Simulation summary

## Ir3Mg on amorphous HfO2
r2SCAN with HSE06 band edges results
remark: a learned potential made the glass; doubtful
hole injection barrier: 3.77 eV

## Au (110)/YNbO₄ (221̄) interface, lattice match 2
r2SCAN+rVV10 results
remark: this method failed a lab check: work of separation
separation work: 0.800 J m-2